gas-phase ion-pair formation e⁻ + YH(NEtMe)2 → Y(NEtMe)2⁺ (rearranged) + H⁻ + e⁻ by ωB97M-V//ωB97X-D3(BJ) (remark: not checked against measurements) => thermochemical threshold energy at 0 K 7.17 eV